[r²SCAN+D3(BJ)-ATM+SOC] ordered SrTe0.25Se0.75 in No. 166: volume = 32 A^3/atom
[r²SCAN+rVV10] AlCuNi2 in No. 123: near-Fermi-level density of states (DOS, window half-width ≈ 0.2 eV) = 0.252 states/eV per atom, mean magnitude of the group velocity on the Fermi surface = 4.719 10⁵ m/s, Drude ħω_p (rms average over x, y and z) = 4.046 eV, intraband plasma frequency ωp (E ∥ ab) = 3.481 eV, c-axis Drude plasma frequency = 4.987 eV, ρ0λ averaged over transport directions = 18.27 10⁻¹⁶ Ω m²
[GFN1-xTB (tight binding)] Pb3HgSe3Te in No. 160, at 4 GPa: volume = 24 A^3/atom
[rMS-RPBEl] NaKTeBr2Cl4 in No. 5: enthalpy of formation = -1.1 eV per atom
[PET-OMat-S+D3(BJ) (machine-learned potential)] Ga5InAs6 in No. 156: min. optical phonon freq. at Γ (imag. as negative) = 31.48 1/cm, mean κ_lat (T = 300 K) = 13.57 W/(m·K), in-plane (⊥ c) lattice thermal conductivity at 300 K = 15.66 W/(m·K), c-axis component of the lattice thermal conductivity tensor at 300 K = 9.408 W/(m·K), orientation-averaged phonon thermal conductivity at 300 K for isotopically pure material = 13.71 W/(m·K)
[PBEsol] AlRe2 in No. 139: volume = 14 A^3/atom
[r²SCAN+D3(BJ)] Hg2Cd3S4Se in R3m, +2% biaxial strain in the (0001) plane: calculated lowest direct band-gap energy E_dir = 0.276 eV
[BEEF-vdW] strontium carbonate (SrCO3) in No. 44, on the lattice of BaCO3: calculated lowest direct band-gap energy E_dir = 4.063 eV
[LDA] LiGeP in R3m: volume = 18 A^3/atom
[PBEsol] Ag2SnGeBr6 in R3, -4.5% uniaxial strain along [0001], other dimensions held: energy relative to the unstrained structure = 6.725 meV per atom, axial stress under uniaxial loading (tensile positive) = -1.805 GPa
[CHGNet 0.3.0 (machine-learned potential)] Ba2CoO3 in Immm: bulk elastic modulus = 62 GPa
[r2SCAN] InAlPdBa in No. 160 (remark: without LO-TO splitting): ω_max(Γ) = 263 1/cm